Within GGA-PBE, TiAl (P-6m2) (-2% biaxial strain in the (0001) plane) is found to have a calculated energy gap of 0.0 eV. When unstrained TiAl (phase not stated) is measured, the band gap is 0 eV (metallic, no gap).
A sheet of WS2 was studied in GGA-PBEsol, where its ionization potential (IP) equals 5.8 eV.
Within r²SCAN, LaPd₂In (P6₃/mmc) (external pressure of 8 GPa) (remark: doubtful: the average over energy may be far from the value at the Fermi level itself, and can even change the other way) is found to have an average DOS within approximately ±0.2 eV of the Fermi level of 0.485 states/eV per atom.
NaNbN₂ (R3̄m) (+2% (0001) biaxial strain) was studied in GGA-PBEsol, where its atomic volume equals 12 Å³ per atom.
ZnS (P3m1) (-1.2% uniaxial strain along [0001]) was studied in GGA-PBEsol, where its lattice constant a equals 3.800 Å, its c lattice constant equals 30.58 Å, its D_calc equals 4.233 g/cc, its average nearest-neighbor distance ⟨dNN⟩ equals 2.310 Å, its shortest center-to-vertex distance in the Zn coordination polyhedron equals 2.309 Å and its d_max from Zn to its first coordination shell equals 2.319 Å. In experiments on unstrained ZnS (α (hexagonal), P63mc), the density is 4.09 g/cm³ (theoretical density).
Zn₃SSeTe (P3m1) was studied in SevenNet-0 (machine-learned potential), where its E_f equals -0.6 eV per atom.
D022 TaAl3 (I4/mmm) was studied in rev-vdW-DF2, where its average DOS within approximately ±0.2 eV of the Fermi level equals 0.155 states/eV per atom and its average electron speed at the Fermi level equals 3.398 10⁵ m/s.
Within r²SCAN, Zr₄HfO₁₀ (Immm) (remark: doubtful) is found to have a hole effective mass mh* harmonically averaged over directions of 0.709 m0.
Within LDA, sodium sulphate-V (+3% [100] uniaxial strain, lateral dimensions fixed) is found to have an average nearest-neighbor distance ⟨dNN⟩ of 1.715 Å, a shortest center-to-vertex distance in the Na coordination polyhedron of 2.287 Å and a d_max from Na to its first coordination shell of 2.451 Å.
Ca₂TiSnO₆ (I4/m) was studied in GGA-PBEsol, where its atomic volume equals 12 Å³ per atom.
Within GGA-PBEsol, Hg₄S₃Te (I4̄2m) is found to have an atomic volume of 28 Å³ per atom.
Nb₃TiO₈ (P2/m) (-1.5% strain applied along the [001] axis) was studied in GGA-PBEsol, where its d_max from Nb to its first coordination shell equals 2.059 Å and its mean transverse normal strain equals 0.597 %.
SnSiGe₂ (P4̄m2) (-3% strain applied along the [100] axis) was studied in PET-MAD-S 1.6 (machine-learned potential), where its atomic volume equals 24 Å³ per atom.
Within GGA-PBE, EuCaMn₄P₄ (P2/m) (+1.6% biaxial strain parallel to (001), zero out-of-plane strain) is found to have a magnetization M of 1.5 μ_B/atom.
Within GGA-PBEsol, InCu (Pm3̄m) is found to have a calculated energy gap of 0.0 eV.
Mg₂Zn₃S₄Se (R3m) was studied in GGA-PBEsol, where its lattice constant a equals 3.911 Å, its c lattice constant equals 47.95 Å, its D_calc equals 3.544 g/cc and its average nearest-neighbor distance ⟨dNN⟩ equals 2.354 Å.
Within MACE-MPA-0 (machine-learned potential), AgNbO3 (P4/mbm) is found to have an E_f of -1.9 eV per atom.
bismuth scandate (Pm3̄m) (external pressure of 5 GPa) was studied in GGA-PBEsol, where its D_calc equals 7.934 g/cc, its average nearest-neighbor distance ⟨dNN⟩ equals 2.156 Å and its shortest Bi nearest-neighbor distance equals 2.816 Å.
Within LDA, GaAlP₂ (Pmc2₁) (remark: doubtful) is found to have a CBM effective mass of 0.30 m0.
Within optB88-vdW, Zr₄Al₂CN (P3̄m1) is found to have a calculated energy gap of 0.0 eV.
PdAu₃ (Pm3̄m) (keeping the NiAu₃ lattice) was studied in GGA-PBE (remark: doubtful), where its average electron speed at the Fermi level equals 9.207 10⁵ m/s.
CoVS4 (Cmmm) was studied in GGA-PBE, where its atomic volume equals 17 Å³ per atom.
LiMgH₂ (P4/mmm) (external pressure of 10 GPa) was studied in r2SCAN+D3(BJ), where its stiffness matrix element C13 equals 30.67 GPa, its stiffness matrix element C33 equals 108.7 GPa, its stiffness matrix element C44 equals 14.32 GPa, its ν_VRH equals 0.322, its isotropic aggregate VP equals 8.544 km/s and its shear sound speed (polycrystalline) equals 4.379 km/s.
HfNb5C3N3 (Cm) was studied in PET-OMAD-S (machine-learned potential), where its min. optical phonon freq. at Γ (imag. as negative) equals 116.3 cm-1.